Computed values

crystal & space group & case & method & result \\
\hline
sodium platinum silicide (Na$_3$Pt$_{10}$Si$_5$) & No. 155 & platinum-site silver (site 1 of 3), substitution level 1/20 & PET-OMat-S (machine-learned potential) & substitutional energy 0.60 eV \\
Sn3Ge5 & Pmm2 & - & r²SCAN & length of lattice vector a 4.234 angstrom; unit cell dimension b 8.520 angstrom; c lattice constant 6.047 angstrom \\
Pt-Au-Ga-Sn compound Pt$_2$Au$_4$GaSn$_5$ & No. 1 & two dopants in close proximity & r²SCAN & shortest Ga–Ga distance 3.763 angstrom \\
lanthanum vanadium oxide (LaVO$_4$) & No. 125 & (100) surface, 8.6 Å thick layer & r²SCAN & IP 7.24 eV \\